At the DD-r2SCAN level, interstitial ruthenium in monoclinic hafnium oxide (net magnetization 0 μB (q = 0), 1 μB (q = -1), metastable geometry for q = -1) (remark: one charge is never the lowest (negative U); the host also self-traps holes; such values missed their lab check) shows a free-to-bound emission linewidth at 0 K (hole capture in charge state -1) of 0.43 eV.